First-principles data

r²SCAN-D4//ωB97X-D3(BJ) run on intermediate of the gas-phase ligand exchange RuCp2 + AlCl3 → RuCpCl + AlCpCl2, singlet spin state, old bonds retained alongside the new (remark: not checked against measurements) finished: enthalpy relative to the separated reactants at 298 K = 60.6 kJ/mol
scalar-relativistic r²SCAN run on an isolated pair of neutral S and Bi atoms, lowest electronic state found, relative to the separate atoms (remark: not checked against measurements) finished: V(r = 0.7 Å) = 662.1 eV, V(r = 0.8 Å) = 404.4 eV, V(r = 0.9 Å) = 254.3 eV
ωB97M-V//ωB97X-D3(BJ) run on the gas-phase dissociation GaMe(OSiMe3)⁺ → Ga(OSiMe3)⁺ + CH3 (remark: not checked against measurements) finished: dissociation energy D_0 = 3.28 eV
RPBE//r²SCAN+rVV10 run on Mo(110) (clean surface), reaction CF3COOH → C2OF3* + O* + H* (in which further bonds part too), supercell area of 1.12 nm² (remark: not checked against measurements; other bonds change too) finished: reaction energy before product desorption, relative to the separated reactants, with the surface annealed = -3.22 eV
scalar-relativistic r²SCAN run on single gas-phase pair of neutral Sc and Ni atoms, b = 0 trajectory on the lowest electronic state found, as a function of relative translational energy (remark: not checked against measurements) finished: distance of closest approach r0 at E = 1 eV = 1.494 angstrom, distance of closest approach r0 at E = 3 eV = 1.428 angstrom, distance of closest approach r0 at E = 10 eV = 1.294 angstrom, distance of closest approach r0 at E = 30 eV = 1.123 angstrom, distance of closest approach r0 at E = 100 eV = 0.899 angstrom, distance of closest approach r0 at E = 300 eV = 0.697 angstrom
ωB97M-V//r²SCAN+rVV10 run on a-Si3N4 with 4.3 NH2/nm² and 4.3 NH/nm², reaction [C2H3O2]* + HfCp(NMe2)3 → NMe2* + [C2H3O2]Hf(C5H5)(NMe2)2 (HfCp(NMe2)3 = (cyclopentadienyl)tris(dimethylamido)hafnium) at a full inhibitor layer of acetic acid (bound by AcOH + NH2* → C2H3O2* + NH3; 4.3 per nm²), less one molecule per cell,, supercell area of 1.16 nm² (remark: not checked against measurements; its edge-sharing tetrahedra may be unusually reactive; one patch of a glass that a learned potential made; the separated products may be too high; the slab has a lower form) finished: overall energy change of reaction from isolated reactants to isolated products = -0.92 eV
PBE0-D3(BJ) run on gaseous La(iBu)Cl2 finished: La-C bond length (central atom to ligand) = 2.412 angstrom, La-Cl bond length (central atom to ligand) = 2.606 angstrom, partial charge on the central La from IAO population analysis = 1.13 e, Bader charge of the central La atom = 1.99 e
HSE06+rVV10 on r²SCAN+rVV10 geometries run on lone sodium atom on a free-standing one-layer 1T-PtS2 membrane with one missing S atom in the top face (remark: the same calculation in r2SCAN+rVV10 missed its lab check) finished: maximum binding energy over all sites, relative to the free atom (positive = bound) = 2.69 eV, transition-state energy for penetration relative to the free atom = 0.73 eV, relative energy of the deepest site (zero: adatom on pristine sheet) = -0.93 eV, transition-state energy of through-layer migration, adatom on the pristine layer as reference = 2.49 eV
rev-vdW-DF2 run on Ru(dmbd)(CO)2 adsorbed on Ru(10-15), dmbd: 2,3-dimethylbutadiene (remark: a bond is so stretched that an adsorbate may be little more than its pieces) finished: minimum Ru-Ru bond length between adsorbate and surface = 2.55 angstrom, shortest C-Ru distance (adsorbate C, surface Ru) = 2.10 angstrom, max. C-C bond length (adsorbate) = 1.52 angstrom, max. Ru-C bond length (adsorbate) = 1.96 angstrom, C–O bond length in the adsorbate = 1.22 angstrom
PBEsol ΔSCF on r²SCAN+rVV10 geometries run on amorphous SiO2 with 4.1 OH per nm², surface O atom (bonded to Si, and to Mg of the adsorbate; accepting an H bond from O; 0.2 Å below the adsorbate-free surface's top heavy atom) beside the adsorbed product of the step O-H* + O-Mg(C5H5)* → (O)2Mg* + CpH (earlier: MgCp2 binds at O-H and loses Cp as CpH), coverage 0.69 per nm² (remark: its lab check passed, but had no case like this; one small patch, and a learned potential made the glass; the surface is metastable, as it has a lower form; the product may have lower forms) finished: O 1s core ionization energy (relative to the vacuum level of the surface with no adsorbate, calibrated using one experimental peak) = 536.70 eV, O 1s binding energy shift relative to the substrate peak = -1.46 eV
r²SCAN + spin-orbit coupling + Boltzmann transport with a constant relaxation time run on Au2Pb [Fd-3m], r2SCAN structure (remark: the same calculation in r2SCAN missed its lab check on Hall coefficients for a constant mean free path) finished: ordinary low-field Hall coefficient RH at 295 K (negative for electrons) = -39.9 ×10⁻¹⁰ m³/C
r²SCAN-D4//ωB97X-D3(BJ) run on gas-phase oxidative addition MoHCp(CO)2 + SiH4 → MoH2(SiH3)Cp(CO)2 (remark: the same calculation in ωB97M-V missed its lab check on transition metals' reaction enthalpies; the bond is only partly broken in the product) finished: heat of reaction ΔH at 298 K = -147.9 kJ/mol
r²SCAN on r²SCAN+rVV10 geometries run on clean monoclinic HfO2(-111) slab, F atom (bonded to Mo; F-Mo 1.84 Å) of intact adsorbed MoF6, coverage 0.76 × 10¹⁴ cm⁻² (remark: at best metastable, as a reacted form is lower; less sure, as electrons probably drifted into a level that the hole pulls down) finished: Bader charge of F with the core hole (hole charge included) = 0.06 e, adsorbate Bader electron gain in the core-hole state (overstates charge transfer) = 0.48
harmonic transition-state theory on RPBE//rev-vdW-DF2 run on the reaction Al(CH3)2ClI* → Al(CH3)2Cl* + I* on Al-terminated γ-TiAl(110) finished: lg(k_fwd/s⁻¹) at 200 °C = 4.8, lg(k_fwd/s⁻¹) at 300 °C = 6.2, lg(k_fwd/s⁻¹) at 400 °C = 7.2, log10 of the reverse rate constant in s⁻¹ at 300 °C, per site at unit coverages = 6.8
rev-vdW-DF2 run on OH adlayer on the Ni/Si-terminated NiSi(010) surface (b < a < c), A = 1.16 nm² (remark: not checked against measurements; the surface itself rearranges; lies above a mixture of thinner and denser layers in rev-vdW-DF2) finished: mean reaction energy per adsorbate for forming the adlayer from H2O(g) and H2(g), at 9.5 nm⁻² = -1.07 eV
HSE06 run on nickel atom replacing platinum in a free-standing 1T-PtSe2 monolayer (remark: such values missed their lab check) finished: (0/1-) level relative to the valence band maximum = 1.31 eV, (0/1-) level's depth below the conduction band minimum = 0.67 eV, ε(0/-1) − E_vac = -4.82 eV, (1-/2-) level relative to the valence band maximum = 2.14 eV, (1-/2-) level's depth below the conduction band minimum = -0.16 eV, ε(-1/-2) − E_vac = -3.99 eV
ωB97M-V//ωB97X-D3(BJ) run on the reactant complex of the gas-phase reaction MoO2Br2 + Si(OOH)(OSiH3)3 → MoO(OOSi(OSiH3)3)(OH)Br2, singlet; second reactant: a molecular model of a hydroperoxide; surface modeled: silica (remark: not checked against measurements) finished: enthalpy relative to the separated reactants at 298 K = -47.2 kJ/mol
ωB97M-V//ωB97X-D3(BJ) run on the gas-phase oxidative addition IrCp(CO) + SiH4 → IrH(SiH3)Cp(CO) (remark: this method missed its lab check on transition metals' reaction enthalpies; strong spin-orbit coupling is left out) finished: heat of reaction ΔH at 298 K = -292.0 kJ/mol, ΔGr at 1 bar and 100 °C = -233.2 kJ/mol, ΔGr at 1 bar and 200 °C = -217.2 kJ/mol, ΔGr at 1 bar and 300 °C = -201.3 kJ/mol, ΔGr at 1 bar and 400 °C = -185.6 kJ/mol
G0W0@r²SCAN + r²SCAN relaxation energies run on monoclinic zirconium(IV) oxide [P21/c], point defect C_O, substitutional on Wyckoff letter e (multiplicity 4), CN(Zr) = 3, CN(O) = 1, overall mean neighbour distance 2.21 Å (remark: an unsure finite-size correction; the host's gap may be too narrow; not converged with the cell's size; not checked against measurements) finished: (4+/3+) level relative to the valence band maximum = 2.56 eV
ωB97M-V//ωB97X-D3(BJ) run on reaction TiCl3(OSiH3)(g) + e⁻ → TiCl2(OSiH3)⁻(g) + Cl(g) (remark: not checked against measurements; unsure, as CCSD(T) disagrees) finished: thermodynamic energy threshold E_thr at 0 K = 2.02 eV
a collision-limit estimate on PBE0-D3(BJ) run on gas-phase reaction Ru(hfac)2(CO)2 → Ru(hfac)(CO)2 + hfac, hfac: hexafluoroacetylacetonato (remark: not checked against measurements) finished: common logarithm of an upper bound on the high-pressure-limit rate constant in s⁻¹ at 200 °C = -13.3, common logarithm of an upper bound on the high-pressure-limit rate constant in s⁻¹ at 300 °C = -7.1, common logarithm of an upper bound on the high-pressure-limit rate constant in s⁻¹ at 400 °C = -2.7
PBE0-D3(BJ)/SMD//B3LYP-D4 run on aqueous reaction of HF with the hydrogen-terminated Si10 cage that cleaves the Si(OH)F-Si bond at an edge site representing the (100) surface, associative pathway, 3 additional explicit waters, etchant concentration 1 mol/L (remark: this method missed its lab check) finished: free energy of the pre-reaction complex with respect to the isolated reactants at 25 °C = 11.0 kJ/mol, free energy of TS1 with respect to the isolated reactants at 25 °C (Si–F formation with 2 H transfers) = 42.9 kJ/mol, free energy of intermediate 1 (adduct) at 25 °C with respect to the separated reactants = 28.6 kJ/mol, Gibbs free energy of TS2 (Si–Si bond cleavage) relative to the separated reactants at 25 °C = 57.2 kJ/mol, relative Gibbs energy ΔG of INT2 (bond cleaved, incoming group bound to the central atom, 25 °C, separated reactants as zero) = 44.5 kJ/mol, product-complex free energy at 25 °C, referenced to the free reactants = -62.7 kJ/mol
rev-vdW-DF2 run on SiH2I2 adsorbed on Si/Ti-terminated C54-TiSi2(131) (axes a < b < c) (remark: an adsorbate has partly split; some starts fell apart, so it may be short-lived) finished: change in zero-point vibrational energy (ZPVE) upon adsorption = -0.03 eV, q_ads (Bader) = -0.89 e, ΔΦ upon adsorption (1 adsorbate per 1.11 nm²) = 0.13 eV, highest harmonic wavenumber of the adsorbate = 2116 1/cm
PBE0-D3(BJ)//ωB97X-D3(BJ) run on gas-phase dissociative ionization e⁻ + ZnMe(SiCl3) → Zn(SiCl3) + CH3⁺ + 2 e⁻ (remark: not checked against measurements) finished: thermodynamic energy threshold E_thr at 0 K = 12.90 eV